Q: What does HISS give for YNi2Ga2C (P4/mmm) (remark: without LO-TO splitting)?
A: The maximum zone-center phonon frequency (no LO-TO splitting) is 439 1/cm.